With r2SCAN ΔSCF on r2SCAN+rVV10 geometries, we obtain for a surface Hf atom (bonded to 3 O and 5 F; 2.1 Å below the adsorbate-free surface's top heavy atom) beside intact adsorbed HfCl4 on fluorinated monoclinic HfO2(-111), with 18.3 F per nm² (coverage 0.76 per nm²) (remark: its lab check passed, but had no case like this; the surface is metastable, as it has a lower form; partly dissociated, with a bond stretched by over 18%; a bond of the surface opens; less sure for a transition metal in a compound) a core-level Hf 4f7/2 binding-energy shift (relative to the substrate's own line) of 1.13 eV, an initial-state part of the Hf 4f7/2 shift (relative to the substrate's own line) of 0.90 eV and a final-state (screening) part of the Hf 4f7/2 shift (relative to the substrate's own line) of 0.23 eV.
Calculations on P in an interstitial position (Pᵢ) in greenockite (CdS) with hybrid DFT (HSE06) (remark: this charge state isn't settled) yield a distance from the P atom to its nearest neighbour, S (charge +3) of 2.15 Å, a distance from the P atom to its nearest neighbour, S (charge +1) of 2.11 Å, a distance from the P atom to its nearest neighbour, S (charge 0) of 2.08 Å and a distance from the P atom to its nearest neighbour, S (charge -1) of 2.13 Å.
With hybrid DFT (HSE06), we obtain for an O vacancy (VO) in cubic Y₂O₃ in No. 206 (charge +1, spin 1/2, about C1 symmetry, nucleus: O with 4 Y at 2.17 to 2.35 Å, 6.23 Å from the atom with the most spin) a principal ¹⁷O hyperfine value (smallest in size) of -6.66 MHz, a principal ¹⁷O hyperfine value (middle in size) of -6.68 MHz, a principal ¹⁷O hyperfine value (largest in size) of -10.6 MHz and a core-polarization part of the isotropic ¹⁷O hyperfine coupling of 0.92 MHz.
With rev-vdW-DF2//r2SCAN+rVV10, we obtain for the reaction N-H* + MoO2(acac)2 → N-MoO2(acac)* + Hacac (MoO2(acac)2 = bis(acetylacetonato)dioxomolybdenum) on amorphous Si₃N₄ film surface with NH₂ and NH site densities of 4.3 and 4.3 nm⁻², respectively (2.33 nm² surface unit cell) (remark: not checked against measurements; its edge-sharing tetrahedra may be unusually reactive; one patch of a glass that a learned potential made; the slab has a lower form) a reaction energy (from the separated reactants to the adsorbed products) of -0.67 eV, a reaction energy (from the separated reactants to the separated products) of -0.05 eV and a desorption energy of the gaseous product of 0.62 eV.
With r2SCAN ΔSCF, we obtain for an In atom (with a share of the trapped electrons; neighbours O at 2.10, 2.17, 2.24, 2.37 and 2.49 Å; nearest metal In at 3.07 Å; 1.82 Å from the defect) at an O vacancy holding one H (charge -1; as H on metal; the missing O was bonded to 2 In and 1 Zn; nearest metals In at 1.6 Å, In at 1.8 Å, Zn at 2.3 Å, In at 3.2 Å and In at 3.3 Å) in amorphous InZnO_x (In/Zn = 1/1) (remark: not checked against measurements; a learned potential made the glass; the structure isn't a minimum in HSE06; it may ionize in a larger cell; metals trap two of the electrons, and in HSE06 such forms are almost never as stable as charge +1; without the cell's charged background, about 0.2 eV higher per unit of positive charge) a core-level In 3d binding-energy shift (relative to its element's mean in the defect-free film) of -0.01 eV.
Calculations on an atomic C overlayer on CsCl-type RuSi(110) terminated by both Ru and Si (0.97 nm² surface supercell) with RPBE//rev-vdW-DF2 (remark: not checked against measurements) yield a mean formation energy per adsorbate (1.0 per nm², against CH4(g) and H2(g)) of 2.74 eV and a mean formation energy per adsorbate (4.1 per nm², against CH4(g) and H2(g)) of 2.99 eV.
Calculations on H in an interstitial position (Hᵢ) in orthorhombic Si₂ON₂ in No. 36 with DFT (r2SCAN) yield a distance from the H atom to its nearest neighbour, N (charge +1) of 1.05 Å and a distance from the H atom to its nearest neighbour, Si (charge -1) of 1.53 Å.
With B2GP-PLYP-D3(BJ)//ωB97X-D3(BJ), we obtain for the gas-phase dissociation toluene → Ph + CH3 (remark: not checked against measurements) a bond dissociation energy at 0 K of 4.35 eV.
Calculations on a polar Pca2_1 HfO₂(001) slab between the (110) faces of two tungsten electrodes shorted together (film thickness 8 cation planes, BCC W electrodes strained to the film, sharp interfaces, single domain, cubic fluorite reference for P) with PBEsol with a finer k-mesh on r2SCAN+rVV10 geometries (remark: the same calculation in r2SCAN+rVV10 missed its lab check; includes any change in the interface's bonding) yield a change in the electron barrier on polarization switching (pointing away from the electrode minus toward it) of -0.26 eV.
Calculations on an O vacancy in amorphous Ga-Zn oxide (Ga:Zn = 2:1) (168-atom sample no. 7) with HISS (remark: a learned potential made the glass; not checked against measurements; the highest saddle's energy is only estimated; corrected for the glass's own relaxation) yield a long-range migration barrier from the deepest site (charge +2) of 2.20 eV.
With r2SCAN+rVV10, we obtain for Y,Sc-codoped polar orthorhombic (Pca2_1) Hf₀.₅Zr₀.₅O₂ with Y on 3.12% and Sc on 3.12% of the cation sites and compensating vacancies on 1.56% of the O sites (relaxed lattice parameters and positions (zero stress), one Hf₁₅Zr₁₅YScO₆₃ SQS, no configurational averaging) a mean Bader charge of Y of 2.25 e, a mean Bader charge of Hf of 2.73 e, a mean Bader charge of Zr of 2.69 e, a mean Bader charge of Sc of 2.10 e and a mean Bader charge of O of -1.36 e.
With RPBE//rev-vdW-DF2, we obtain for single-atom F adsorbate on the mixed Co+Si termination of CoSi(100) (remark: the same calculation in rev-vdW-DF2 missed its lab check on binding energies) a harmonic free energy of adsorption at 10 Pa (200 °C) of -3.59 eV, a harmonic free energy of adsorption at 10 Pa (300 °C) of -3.38 eV and a harmonic free energy of adsorption at 10 Pa (400 °C) of -3.18 eV.
With transition-state theory on rev-vdW-DF2//r2SCAN+rVV10, we obtain for trimethylaluminium adsorbed on bare Cu(111) (0.88 nm² cell) (remark: this method missed its lab check on desorption) a Arrhenius activation energy of molecular desorption (250 °C) of 0.66 eV, a log10 of the rate constant of molecular desorption in s⁻¹ (150 °C) of 9.2, a log10 of the rate constant of molecular desorption in s⁻¹ (250 °C) of 10.7, a log10 of the rate constant of molecular desorption in s⁻¹ (350 °C) of 11.7 and a log10 of the rate constant of molecular desorption in s⁻¹ (450 °C) of 12.4.
With HSE06 (partly with r2SCAN force constants) + T-matrix and Boltzmann transport, we obtain for a Ru-on-In substitution (RuIn) in zinc blende InP in No. 216 (q = +1, defect density 1×10²⁰ cm⁻³, without phonon-carrier scattering) (remark: the same calculation in r2SCAN missed its lab check on dopants that give free carriers; from a small supercell, whose images affect the defect strongly) a mean phonon-defect scattering rate from the mass change alone (0.5 THz) of 0.00066 ns⁻¹, a mean phonon-defect scattering rate from the mass change alone (1 THz) of 0.014 ns⁻¹, a mean phonon-defect scattering rate from the mass change alone (1.5 THz) of 0.14 ns⁻¹, a mean phonon-defect scattering rate from the mass change alone (2 THz) of 1.2 ns⁻¹ and a mean phonon-defect scattering rate from the mass change alone (3 THz) of 2.7 ns⁻¹.
With harmonic transition-state theory on RPBE//rev-vdW-DF2, we obtain for the reaction CH3CH2CH3* → CH3CH2CH2* + H* on Si-terminated CoSi2(111) a log10 of the backward rate constant in s⁻¹ (300 °C, per site at unit coverages) of 1.8 and a log10 of the reaction probability per collision from the gas (300 °C) of -16.3.
Calculations on the gas-phase reaction SiI3N(C(CH3)(NCH(CH3)2))(CH(CH3)2) → CH3CH(CH3)NC(CH3)NC(CH3)CH3 + SiHI3 with ωB97M-V//PBE0-D3(BJ) (remark: this method missed its lab check on main-group barriers) yield an activation enthalpy at 298 K (one step) of 210.0 kJ/mol.
With r2SCAN ΔSCF, we obtain for a Ga atom (neighbours O at 1.85, 1.89, 1.92 and 2.04 Å; H at 1.68 Å; nearest metal In at 2.98 Å; 1.68 Å from the defect) at an O vacancy holding one H (charge +1; as H on metal; the missing O was bonded to 3 In and 1 Ga; nearest metals Ga at 1.9 Å, In at 2.3 Å, In at 2.4 Å, In at 2.5 Å and In at 3.0 Å) in low-density a-InGaZnO₄ model with ρ = 5.53 g·cm⁻³ (remark: not checked against measurements; a learned potential made the glass; without the cell's charged background, about 0.2 eV higher per unit of positive charge) a core-level Ga 2p binding-energy shift (relative to its element's mean in the defect-free film) of -0.21 eV.
With DFT (r2SCAN), we obtain for ZrO₂ in the monoclinic P21/c phase with cation-site fractions of 12.5% Al and 6.25% Si and a compensating O-site vacancy fraction of 3.12% (relaxed lattice parameters and positions (zero stress), one Zr₂₆Al₄Si₂O₆₂ SQS, no configurational averaging) (remark: not checked against measurements; the polar phase is strongly distorted) an energy relative to the polar Pca21 phase of -102.3 meV per formula unit.
Calculations on the reaction BH₃* + Cl* → BH₂* + HCl* on the Mo(110) surface with r2SCAN+rVV10//rev-vdW-DF2 (remark: not checked against measurements) yield a reaction energy (each species adsorbed separately) of 2.39 eV.
Calculations on the Si-on-Hf substitutional defect at a head-to-tail 90° domain wall parallel to (011) in polar o-phase (Pca21) HfO₂ (b↔c twin, operation (a,c,b), charge state 0, defect at (0.5, 0.5, 0) in the nonpolar parent cell, one defect per 74 Å² of domain wall) with PBEsol on r2SCAN+rVV10 geometries (remark: not checked against measurements) yield a size of its energy difference between the two domains of 0.021 eV.
Calculations on the dissociation of adsorbed MoO(OH)Cl into adsorbed Mo(OH)Cl and O on Mo/N-terminated β-Mo₂N(001) with rev-vdW-DF2 (remark: this method missed its lab check) yield an activation barrier from the adsorbed reactant of 1.22 eV.
With PBE0-D3(BJ)/SMD//B3LYP-D4, we obtain for aqueous-phase Si-N cleavage by HF + HCl in Si(OH)₃-N(SiH₃)₂ (SiN cluster model) (extra explicit H2O: 3, etchant: 1 mol/L, preassociated, mechanism: associative) (remark: this method missed its lab check; ωB97M-V's Si-N barriers are far below those from measured etch rates) a Gibbs energy barrier at 25 °C (largest rise from the reactants or any minimum reached first) of 56.9 kJ/mol and a log10 of the Eyring rate per bond in s⁻¹ (25 °C, 1 mol/L of preassociated etchant) of 2.8.
Calculations on the gas-phase dissociation TiCl3(NEt2) → TiCl2(NEt2) + Cl with ωB97M-V//ωB97X-D3(BJ) (remark: not checked against measurements) yield a bond dissociation energy at 0 K of 3.99 eV.
With DFT (r2SCAN), we obtain for the fcc Cu(111) / 1 atomic plane of hcp Ti(0001) / fcc Cu(111) junction (listed from the bottom up, matched at 4:3:4 surface cells, strained by up to 0.4%, each crystal's close-packed rows turned from the last one's by 30° then 30°, the two leads twinned) (remark: an idealized interface; a layer is distorted or partly rebuilt) an interlayer spacing (between the Ti and the upper Cu) of 1.79 Å and a shortest Ti-Cu distance (between the Ti and the upper Cu) of 2.64 Å.